DFT results

Calculations on Mo$_{\mathrm{i}}$ diffusion in hexagonal Ta$_5$N$_6$ [P6$_3$/mcm, #193] with optB86b-vdW on r2SCAN geometries (remark: not checked against measurements; a lower path may be missing; may be a little too low, as the path may rely on the cell's periodic images) yield a barrier to migration parallel to the (001) plane of 4.05 eV, an upper bound on the barrier to 3D long-range migration, E$_m$ of 6.55 eV and a highest saddle-point energy along the Mo diffusion path relative to bulk Mo of 6.48 eV. Calculations on a Zn atom (bonded to 4 O at 1.95 to 2.05 Å) (the lower in coupling of 2 such) in amorphous gallium zinc oxide with an atomic Ga:Zn ratio of 1:1 (quenched, defect-free, sample ID 5) with r²SCAN (remark: such values missed their lab check; a learned potential made the glass) yield a QCC C_Q for Zn-67 of 14.1 MHz and an EFG tensor asymmetry of 0.17. Calculations on C$_{\mathrm{B}}$–C$_{\mathrm{B}}$ in cubic BN [F$\bar{4}$3m, #216] (ground-state structure at each charge state q) with HSE06 (remark: not checked against measurements) yield an ε(+1/0) − E$_{VBM}$ at ΔV/V = -1.5% (hydrostatic) of 4.206 eV, an ε(+1/0) − E$_{VBM}$ at ΔV/V = +1.5% (hydrostatic) of 4.016 eV, an E$_v$-referenced +1/0 charge-state transition energy at -2% biaxial strain in the (001) plane, most favourable orientation of 4.065 eV, an E$_v$-referenced +1/0 charge-state transition energy at +2% biaxial strain in the (001) plane, most favourable orientation of 3.700 eV, an ε(+1/0) − E$_{VBM}$ for the lowest-energy orientation under [110] uniaxial stress at -1% strain of 4.054 eV and an ε(+1/0) − E$_{VBM}$ for the lowest-energy orientation under [110] uniaxial stress at +1% strain of 4.060 eV. With r²SCAN, we obtain for cubic SrF$_2$ [Fm$\bar{3}$m, #225] (cubic fluorite, shear plane (001), shear direction [100], all other σ$_{ij}$ = 0) (remark: past the first instability in r2SCAN) an ε$_⊥$ (normal to the slip plane) at shear strain γ = 49% of 10.2 %. Calculations on interstitial F in amorphous InGaZnO4 of low density (5.24 g/cm³) (charge -1, as a fluoride ion, with F bonded to Zn at 2.05 Å, In at 2.19 Å) with r²SCAN (remark: a learned potential made the glass) yield a highest harmonic frequency from a partial Hessian of the defect atoms only of 341 cm^-1 and an AIM charge q(F) of that atom of -0.80 e. Calculations on the etch step (*O)3SiCl + Cl2(g) → (*O)2SiCl2 + *OCl (Cl2 breaking the Si-O back bond) on α-cristobalite SiO2(101) with 4.9 Cl per nm² (1.63 nm² cell) with rev-vdW-DF2//r2SCAN+rVV10 (remark: r2SCAN+rVV10 missed its lab check on barriers; a lower path may exist) yield an activation energy from the adsorbed state of 2.76 eV, a TS energy relative to isolated reactants of 2.51 eV, a reverse activation barrier of 0.47 eV and an E$_a$,overall (largest value of later-state energy minus earlier-state energy) of 2.76 eV. With r2SCAN on r2SCAN+rVV10 geometries, we obtain for a surface Ge atom (bonded to 2 Si and Ge, and to C of the adsorbate; 0.5 Å below the adsorbate-free surface's top heavy atom) beside intact adsorbed acetylacetone (enol) on clean Si$_{0.5}$Ge$_{0.5}$(100)-p(2×2) with buckled dimers (surface concentration Γ = 0.82 nm⁻²) (remark: one random arrangement of the alloy) a ground-state Bader charge of Ge of 0.15 e and a Bader atomic charge q(Ge) in the core-hole final state, hole charge counted of -0.41 e. With r2SCAN ΔSCF on r2SCAN+rVV10 geometries, we obtain for a surface Zn atom (bonded to H and 2 O; 0.3 Å above the adsorbate-free surface's top heavy atom) beside reacted SiH4 (split into SiH3 (on O) and H (on Zn)) on bare wurtzite ZnO(10-10) (coverage 0.75 per nm²) (remark: its lab check passed, but had no case like this; other products may be lower) a zinc 2p3/2 core-electron binding energy shift (ΔCEBE) from the same level in the substrate of 0.54 eV, a Zn 2p3/2 initial-state shift vs. the substrate line of 0.60 eV and a Zn 2p3/2 core-level shift from the substrate line (final-state part only) of -0.06 eV. With PBEsol, we obtain for cation-anion co-doped Hf$_{0.5}$Zr$_{0.5}$O$_2$ (Y on 3.12% of metal sites, H on 1.56% of anion sites) in the antipolar orthorhombic Pbca phase (relaxed lattice parameters and positions (zero stress), one Zr$_{16}$Hf$_{15}$YO$_{63}$H SQS, no configurational averaging) (remark: not checked against measurements) a relative energy with respect to the ferroelectric Pca2_1 phase of -11.2 meV per formula unit. With RPBE on rescaled PBEsol geometries, we obtain for (100) cleavage with Sn replacing Fe atoms at the fracture plane in cubic Fe [Im$\bar{3}$m, #229] (Sn coverage 3.22 atoms nm⁻² or 1 per 4 primitive 1×1 cells, no net cell charge, cleavage through a 1.39 Å interlayer gap) (remark: not checked against measurements) a change in unrelaxed cleavage energy per Sn atom with respect to the pristine crystal of -1.66 eV, an ideal cleavage strength (rigid separation, estimated at the opening where the PBEsol stress peaks) of 24.3 GPa and an estimated change in peak cohesive stress (σ$_{max}$ − σ$_{max}$,pure)/σ$_{max}$,pure at the PBEsol peak-traction opening of -19.5 %. Calculations on Mo$_{\mathrm{i}}$ in alpha-Al$_2$O$_3$ (spin-polarized, total moment 1 μB at charge state -1 and 0 μB at charge state -2) with HISS (remark: one charge is never the lowest (negative U)) yield a generalized coordinate change ΔQ, charge states -1/-2 of 1.21 amu^½ Å and a largest shift in atomic position between the relaxed -1 and -2 charge states of 0.08 Å. Calculations on K$_{\mathrm{Si}}$ in 4H-SiC [P6$_3$mc, #186] (1×10²⁰ defects per cm³ on Si k sites of the 4H polytype, +1 charge state, 2 unpaired electrons each, excluding scattering by free carriers) with r2SCAN + T-matrix and Boltzmann transport (remark: this method missed its lab check on dopants that give free carriers; the defect's scattering is probably a little low; leaves out scattering by the defect's spin or reorientation) yield an in-plane (⊥ c) lattice thermal conductivity at 300 K of 169 W/(m K) and a lattice contribution to the thermal conductivity in the c direction at 300 K of 149 W/(m K).